Sr2MgH6 (space group P-3m1), (10-10) surface, 18.7 Å film
functional: PBE0@PBE
theoretical smallest direct gap: 3.150 eV

trigonal Mg2SnS3(10-10) slab (space group P-3m1), 9.8 Å thick
functional: r²SCAN
surface energy: 0.68 J/m2